Calculated properties

O'3-NaNiO₂ [C2/m, no. 12], temperature: 300 / HSE06 / proportion of heat-carrying phonon scattering due to 4-phonon interactions at room temperature (Peierls-Boltzmann equation, HSE06 hybrid functional): 9.6 % / mean free path above which phonons carry half of the heat at room temperature (Boltzmann transport, HSE06): 18.1 nm
trigonal NaSc₅Ni₄Bi₄Te₂ [P3m1, no. 156], temperature: 300 / HSE06 / proportion of heat-carrying phonon scattering due to 4-phonon interactions at room temperature (Peierls-Boltzmann equation, HSE06 hybrid functional): 7.0 % / mean free path above which phonons carry half of the heat at room temperature (Boltzmann transport, HSE06): 31.8 nm
monoclinic GeO₂ [C2/c, no. 15], temperature: 300 / HSE06 / proportion of heat-carrying phonon scattering due to 4-phonon interactions at room temperature (Peierls-Boltzmann equation, HSE06 hybrid functional): 48.0 % / mean free path above which phonons carry half of the heat at room temperature (Boltzmann transport, HSE06): 3.5 nm
SnAs2 [Pnma], temperature: 300 / HSE06 / proportion of heat-carrying phonon scattering due to 4-phonon interactions at room temperature (Peierls-Boltzmann equation, HSE06 hybrid functional): 10.2 % / mean free path above which phonons carry half of the heat at room temperature (Boltzmann transport, HSE06): 41.8 nm
tetragonal WOF₂ [I4/m, no. 87], temperature: 300 / HSE06 / proportion of heat-carrying phonon scattering due to 4-phonon interactions at room temperature (Peierls-Boltzmann equation, HSE06 hybrid functional): 13.6 % / mean free path above which phonons carry half of the heat at room temperature (Boltzmann transport, HSE06): 20.7 nm
rhombohedral SnGeSi₄ [R-3m, no. 166], temperature: 300 / HSE06 / proportion of heat-carrying phonon scattering due to 4-phonon interactions at room temperature (Peierls-Boltzmann equation, HSE06 hybrid functional): 9.2 % / mean free path above which phonons carry half of the heat at room temperature (Boltzmann transport, HSE06): 127.6 nm
orthorhombic copper magnesium oxide (CuMg₅O₆) [Pmma, no. 51], temperature: 300 / HSE06 / proportion of heat-carrying phonon scattering due to 4-phonon interactions at room temperature (Peierls-Boltzmann equation, HSE06 hybrid functional): 5.9 % / mean free path above which phonons carry half of the heat at room temperature (Boltzmann transport, HSE06): 95.6 nm / relative increase in HSE06 κph at room temperature with all elements monoisotopic: 4.1 %
Gd2Si2O7 [C2/m], temperature: 300 / HSE06 / proportion of heat-carrying phonon scattering due to 4-phonon interactions at room temperature (Peierls-Boltzmann equation, HSE06 hybrid functional): 13.2 % / mean free path above which phonons carry half of the heat at room temperature (Boltzmann transport, HSE06): 43.3 nm
rhombohedral barium mercury manganese oxide (Ba₆HgMn₄O₁₅) [R32, no. 155], temperature: 300 / HSE06 / proportion of heat-carrying phonon scattering due to 4-phonon interactions at room temperature (Peierls-Boltzmann equation, HSE06 hybrid functional): 16.8 % / mean free path above which phonons carry half of the heat at room temperature (Boltzmann transport, HSE06): 9.7 nm
cubic strontium manganese oxide (SrMnO₃) [Pm-3m, no. 221], temperature: 300 / HSE06 / proportion of heat-carrying phonon scattering due to 4-phonon interactions at room temperature (Peierls-Boltzmann equation, HSE06 hybrid functional): 10.2 % / mean free path above which phonons carry half of the heat at room temperature (Boltzmann transport, HSE06): 5.6 nm
lenaite (AgFeS₂), temperature: 300 / HSE06 / proportion of heat-carrying phonon scattering due to 4-phonon interactions at room temperature (Peierls-Boltzmann equation, HSE06 hybrid functional): 31.0 % / mean free path above which phonons carry half of the heat at room temperature (Boltzmann transport, HSE06): 83.6 nm
cubic mercury telluride (HgTe) [F-43m, no. 216], temperature: 300 / HSE06 / proportion of heat-carrying phonon scattering due to 4-phonon interactions at room temperature (Peierls-Boltzmann equation, HSE06 hybrid functional): 60.6 % / mean free path above which phonons carry half of the heat at room temperature (Boltzmann transport, HSE06): 130.2 nm
Mg3VO4 [Pm-3m], temperature: 300 / HSE06 / proportion of heat-carrying phonon scattering due to 4-phonon interactions at room temperature (Peierls-Boltzmann equation, HSE06 hybrid functional): 7.7 % / mean free path above which phonons carry half of the heat at room temperature (Boltzmann transport, HSE06): 96.1 nm / relative increase in HSE06 κph at room temperature with all elements monoisotopic: 4.5 %
Te2O5 [Pna21], temperature: 300 / HSE06 / proportion of heat-carrying phonon scattering due to 4-phonon interactions at room temperature (Peierls-Boltzmann equation, HSE06 hybrid functional): 10.2 % / mean free path above which phonons carry half of the heat at room temperature (Boltzmann transport, HSE06): 28.5 nm
triclinic K₂Cu₃(SeO₃)₄ [P-1, no. 2], temperature: 300 / HSE06 / proportion of heat-carrying phonon scattering due to 4-phonon interactions at room temperature (Peierls-Boltzmann equation, HSE06 hybrid functional): 30.0 % / mean free path above which phonons carry half of the heat at room temperature (Boltzmann transport, HSE06): 5.1 nm
orthorhombic europium tantalum oxide (EuTa₂O₆) [Pnma, no. 62], temperature: 300 / HSE06 / proportion of heat-carrying phonon scattering due to 4-phonon interactions at room temperature (Peierls-Boltzmann equation, HSE06 hybrid functional): 5.5 % / mean free path above which phonons carry half of the heat at room temperature (Boltzmann transport, HSE06): 13.9 nm